When the aqueous cleavage of the Zr-O bond of Zr(OH)F2-OZr(OH)3 (a cluster model of ZrO2) by HF with H3O⁺ (3 further explicit waters, etchant at 1 mol/L, its parts already together, a path on which the metal first binds the new group) is calculated with r2SCAN-D4/SMD//B3LYP-D4 (remark: this method missed its lab check; includes the metal's uptake of water; the metal may hold too few waters; forms with a further bridge, which can be much lower, were left out), the Gibbs energy of the product complex relative to the separated reactants (25 °C) is -146.3 kJ/mol.

When Ge-O bond breaking by H₂O₂(aq), without O-O scission, in GeO₂ modeled as a Ge(OGeH₃)(OH)₂-OGeH₃ cluster (with 3 extra explicit water molecules and 1 M etchant, via an associative route) is calculated with ωB97M-V/C-PCM//B3LYP-D4 (remark: this method missed its lab check), the Gibbs energy of the product complex relative to the separated reactants (25 °C) is 33.6 kJ/mol.

We ran PBE0-D3(BJ)/SMD//B3LYP-D4 on water attack on the Si-O bond of Si(C₃H₇)(OH)₂-OSiH₃ that cleaves it with H₃PO₄ assistance, in aqueous solution (cluster model of a low-k dielectric or silane monolayer) (with 3 extra explicit water molecules and 1 M etchant, via an associative route) (remark: this method missed its lab check) and found that its Gibbs energy of the product complex relative to the separated reactants (25 °C) is 24.0 kJ/mol.

We ran r2SCAN-D4/SMD//B3LYP-D4 on OH⁻-mediated Si–N bond breaking with N(CH₃)₄⁺ participation in the SiCN model compound Si(CH₂SiH₃)(OH)₂-NHSiH₃ in water (1 M pre-complexed etchant, +3 explicit H2O, associative route) (remark: this method missed its lab check) and found that its Gibbs energy of the product complex relative to the separated reactants (25 °C) is -42.8 kJ/mol.

When the aqueous cleavage of the Si-B bond of SiH2(OH)-BH3⁻ (a cluster model of boron-doped silicon) by F⁻ with NH4⁺ (3 further explicit waters, etchant at 1 mol/L, its parts already together, direct path with no adduct) is calculated with ωB97M-V/SMD//B3LYP-D4 (remark: this method missed its lab check), the Gibbs energy of the product complex relative to the separated reactants (25 °C) is -65.5 kJ/mol.

When the hydrolytic cleavage of the Si-O bond in aqueous Si(CH₃)₂(OH)-OH (a cluster representing a low-k OSG dielectric) (3 additional explicit water molecules, pure water, associative mechanism) is calculated with ωB97M-V/SMD//B3LYP-D4 (remark: this method missed its lab check), the Gibbs energy of the product complex relative to the separated reactants (25 °C) is 12.7 kJ/mol.